First-principles data

compound & symmetry & functional & remark & result \\
\hline
RbNa(BF$_4$)$_2$ & R$\bar{3}$m, No. 166 & r2SCAN meta-GGA & - & energy separation between the two highest valence bands 0.00 eV \\
V$_5$CrGa$_2$ & P$\bar{4}$m2, No. 115 & r2SCAN meta-GGA & - & magnetization M 0.04 μ_B/atom \\
MnNiAl2 & P4/mmm & r2SCAN meta-GGA & - & real part of the relative permittivity at 633 nm -1.1; imaginary part of the relative permittivity at 633 nm 11 \\
Mg$_2$NiIn & P4/mmm, No. 123 & r2SCAN meta-GGA & - & Drude plasma energy ħΩ_p 6.53 eV; v$_F$,rms 8.90 ×10⁵ m/s; interconnect figure of merit ρλ 11.8 ×10⁻¹⁶ Ω m² \\
HfAu$_4$In & C2/m, No. 12 & r2SCAN meta-GGA & - & formation energy per atom -0.42 eV/atom \\
C$_{10}$H$_{16}$Ga$_2$ & P2$_1$/c, No. 14 & r²SCAN+rVV10 & - & principal EFG component V$_{zz}$ at the Ga site 36.3 ×10²¹ V/m²; η$_Q$(Ga) 0.13; magnitude of the Ga quadrupole coupling constant 150 MHz; highest pure quadrupole resonance frequency of gallium 75.2 MHz \\
C$_{13}$H$_{18}$O$_3$ & P2$_1$, No. 4 & r²SCAN+SOC & - & valence-band spin splitting Δ$_v$ 0.00 meV; spin-splitting energy ΔE (CB) 0.00 meV \\
LiNbIrAl & F$\bar{4}$3m, No. 216 & r2SCAN meta-GGA & - & energy separation between the two highest valence bands 1.96 eV \\
KRaSiO$_3$(OH) & P2$_1$, No. 4 & r2SCAN meta-GGA & - & density-of-states mass of conduction electrons 0.43 mₑ; N$_C$ (300 K) 7e+18 cm⁻³; energy separation to the next conduction band 1.53 eV; hole effective mass 6.5 mₑ; hole DOS effective mass 10 mₑ; valence band effective density of states N$_v$ at 300 K 8.2e+20 cm⁻³ \\
PtRhTe$_2$ & R3m, No. 160 & r²SCAN+rVV10 & - & imaginary part of the interband dielectric function at 3 eV 7.8; imaginary part of the interband dielectric function at 5 eV 4.9 \\
Ru$_6$PdP$_4$ & P$\bar{6}$m2, No. 187 & r2SCAN meta-GGA & - & avg. Bader charge (Ru) 0.13 e; avg. Bader charge (Pd) 0.09 e; avg. Bader charge (P) -0.21 e \\
CaPbGa$_4$O$_8$ & Imm2, No. 44 & r2SCAN meta-GGA & - & avg. Bader charge (Ca) 1.64 e; avg. Bader charge (Pb) 1.45 e; avg. Bader charge (Ga) 1.91 e; avg. Bader charge (O) -1.34 e \\
MoCrSi$_4$ & P4/mmm, No. 123 & r2SCAN meta-GGA & - & K$_0$ 215 GPa \\
Zr2Ni2Zn & P4/mbm & r2SCAN meta-GGA & metallic, and in good metals electrons carry most of the heat & Pugh's ductility index (B/G) 2.87; v$_l$ 5.21 km s⁻¹; v$_t$ 2.54 km s⁻¹; mean sound speed 2.85 km s⁻¹; Debye temperature θ$_D$ 337 K; minimum lattice thermal conductivity 0.90 W m-1 K-1 \\
BaCeCuSe$_3$ & Cmcm, No. 63 & r²SCAN+rVV10 & - & conduction-band effective mass along a 0.44 mₑ; m$_e$* along b 0.81 mₑ; m$_e$* along c 1.1 mₑ \\
Ba2V(BO3)2 & C2/m & r²SCAN+U & - & electron effective mass m* 1.30 mₑ \\
Ni$_{15}$ZnSn$_4$ & P4/mmm, No. 123 & r2SCAN meta-GGA & - & first-neighbor distance r(Ni–Ni) 2.48 Å; first-neighbor distance r(Ni–Zn) 2.48 Å; first-neighbor distance r(Ni–Sn) 2.60 Å \\
NaRhGeO$_4$ & Imma, No. 74 & r2SCAN meta-GGA & - & hole effective mass along the b axis 1.9 mₑ; effective mass of holes in the a direction 4.0 mₑ \\
LaAg$_3$Ga$_2$ & C2/m, No. 12 & r2SCAN meta-GGA & - & hyperbolic spectral bandwidth Δ(ħω) 0.00 eV; avg. Im ε$_{inter}$ for λ from 800 to 2500 nm 42 \\
C4N4Te & P212121 & r²SCAN+rVV10 & - & ⟨V$_{Bader}$⟩(C) 8.8 Å3; ⟨V$_{Bader}$⟩(N) 19.1 Å3; ⟨V$_{Bader}$⟩(Te) 29.3 Å3 \\
KAgCl$_2$ & P2$_1$/c, No. 14 & r2SCAN meta-GGA & - & r2SCAN band gap without spin-orbit coupling 2.72 eV \\
RbIrIO$_6$ & P312, No. 149 & r2SCAN meta-GGA & - & volume per atom 16.7 Å3/atom \\
CoSbP & P2$_1$/c, No. 14 & r2SCAN meta-GGA & - & Pugh's ductility index (B/G) 1.32; v$_l$ 6.17 km s⁻¹; v$_t$ 3.79 km s⁻¹; mean sound speed 4.18 km s⁻¹; Debye temperature θ$_D$ 491 K; minimum lattice thermal conductivity 1.2 W m-1 K-1 \\
ScRh$_2$Ge$_2$ & I4/mmm, No. 139 & r2SCAN meta-GGA & - & formation energy per atom -0.81 eV/atom \\